Computed values

CrSiO3 (space group Pmma) (spins parallel) was studied in optB86b-vdW+U, where its magnetic moment equals 0.80 Bohr magnetons per atom.
Within PBEsol, Nb3VCo2Si4 (space group C2, monoclinic) is found to have a near-Fermi-level density of states (DOS, window half-width ≈ 0.2 eV) of 0.681 states/eV per atom, an isotropic shear modulus μ (Hill approximation) of 129.9 GPa, a modulus of elasticity (Hill average) of 325.1 GPa, a Voigt-Reuss-Hill Poisson ratio ν_VRH of 0.251, a speed of sound (longitudinal, polycrystalline) of 7.537 km s⁻¹ and an aggregate shear-wave velocity V_S of 4.346 km s⁻¹.
MAX-phase Ti2GaN (+2.25% uniaxial strain along [0001]) was studied in HSE06, where its calculated band-gap energy equals 0.00 eV.
Within BEEF-vdW, WRu2Pt (space group Amm2, orthorhombic) is found to have a mean atomic volume of 14.9 Å³/atom.
Within PET-OMat-S (machine-learned potential), VRe (space group P21/m) is found to have a formation enthalpy of -0.27 eV per atom.
ordered Hf0.8Ti0.2SeTe (space group P3m1, trigonal) (-1.5% uniaxial strain along [1-100]) was studied in rev-vdW-DF2, where its near-Fermi-level density of states (DOS, window half-width ≈ 0.4 eV) equals 0.331 states/eV per atom, its E_strain equals 1.803 meV/atom and its tension-positive uniaxial stress equals -1.315 GPa.
Within PBEsol, CaPd4O8 (space group R-3m) (+3% biaxial strain in the (0001) plane, other dimensions held) (remark: doubtful: the average over energy may be far from the value at the Fermi level itself, and can even change the other way) is found to have a near-Fermi-level density of states (DOS, window half-width ≈ 0.4 eV) of 0.705 states/eV per atom.
Within PBEsol, Fe4CoAl5 (space group P4/mmm, tetragonal) is found to have a magnetic moment of 0.26 Bohr magnetons per atom.
Within BEEF-vdW, Ir2Ni12CuAg (space group Cmmm, orthorhombic) (remark: doubtful: it includes the strain energy of another functional's geometry) is found to have a formation enthalpy of 0.10 eV per atom.
Mn3WO6 (space group R-3, rhombohedral) (-1.5% uniaxial strain along [11-20], other dimensions held) was studied in r2SCAN (remark: not the ground state; doubtful), where its hole conductivity effective mass (directional harmonic mean) equals 2.260 m0.
ZnPtF6 (space group R-3, rhombohedral) was studied in PBEsol, where its elastic-constant Debye temperature T_D equals 282.7 K.
Within WC, Sc5FeAg4 (space group P4/mmm, tetragonal) is found to have a near-Fermi-level density of states (DOS, window half-width ≈ 0.2 eV) of 0.881 states/eV per atom.
IrNiSi4 (space group R-3m, rhombohedral) (+1.6% uniaxial strain along [0001], other dimensions held) was studied in LAK, where its near-Fermi-level density of states (DOS, window half-width ≈ 0.2 eV) equals 0.183 states/eV per atom.
IrPd3 (space group Pm-3m, cubic) was studied in HSE06, where its near-Fermi-level density of states (DOS, window half-width ≈ 0.2 eV) equals 0.717 states/eV per atom.
Within r2SCAN, SbRhF6 (space group R-3, rhombohedral) (remark: doubtful: it relaxed to a cell whose proportions differ from the given one's by over 8%) is found to have a mean atomic volume of 14.4 Å³/atom.
Measurements on unstrained Fe3O4 (magnetite, Fd-3m) find a saturation moment per atom of 0.586 μB (0 K). magnetite (Fe3O4) (space group Fd-3m) (+2% uniaxial strain along [110]) was studied in r2SCAN, where its magnetic moment equals 0.57 Bohr magnetons per atom.